Simulation summary

Calculations on ZrPtGe in P6̄2m with r2SCAN yield an energy of formation of -1.01 eV per atom. With r2SCAN+U, we obtain for La₂NiRhO₆ in P2₁/c an energy of formation of -2.51 eV per atom. With r2SCAN+rVV10, we obtain for KAc₂CuSe₄ in Cmcm an energy of formation of -1.79 eV per atom. Calculations on YTaOs₄ in F4̄3m with PBE yield an energy of formation of -0.07 eV per atom. With PBE, we obtain for Li₅ScCu₂ in P4/mmm an energy of formation of -0.07 eV per atom. Calculations on Ge3Ir2S3 in R-3 (no spin) with PBE yield an energy of formation of -0.43 eV per atom. Experiment gives Na2S (Fm-3m) a formation enthalpy of -364.8 kJ/mol, or -1.26 eV/atom (298 K). Calculations on Na₂S in Cmce with r2SCAN yield an energy of formation of -1.19 eV per atom. Calculations on Li₅CuSbAs in Pmma with r2SCAN+rVV10 yield an energy of formation of -0.62 eV per atom. With r2SCAN, we obtain for LiAl2SbO6 in Pmn21 an energy of formation of -2.53 eV per atom. With r2SCAN, we obtain for Cs2LiLuI6 in Fm-3m an energy of formation of -1.64 eV per atom. Calculations on Te₆BrCl₂ in Cm with HSE06+D3 yield an energy of formation of -0.22 eV per atom. Calculations on TiV₂Al in Fm3̄m with PBE yield an energy of formation of -0.09 eV per atom. Calculations on La₂Cd₇Sn₂Bi₉ in Cm (no spin) with r2SCAN yield an energy of formation of -0.18 eV per atom. With r2SCAN+D4, we obtain for ScSI in Pmmn an energy of formation of -1.89 eV per atom. Calculations on KPd₃Br₇ in R3 with r2SCAN+rVV10 yield an energy of formation of -0.64 eV per atom. With r2SCAN, we obtain for NbI3 in P63/mcm an energy of formation of -0.61 eV per atom.